| crystal | space group | case | functional | separation of the indium–nitrogen neighbours most extended by the load when sheared to 17.5% strain [Å] | separation of the indium–nitrogen neighbours most extended by the load when sheared to 21% strain [Å] | separation of the indium–nitrogen neighbours most extended by the load when sheared to 24.5% strain [Å] | separation of the indium–nitrogen neighbours most extended by the load when sheared to 28% strain [Å] | separation of the indium–nitrogen neighbours most extended by the load when sheared to 31.5% strain [Å] | separation of the indium–nitrogen neighbours most extended by the load when sheared to 33.5% strain [Å] |
|---|---|---|---|---|---|---|---|---|---|
| InN (indium nitride) | #186 | wurtzite structure, in shear on (0001) along [1-100], other stresses relaxed | r²SCAN | 2.187 | 2.196 | 2.206 | 2.219 | 2.236 | 2.251 |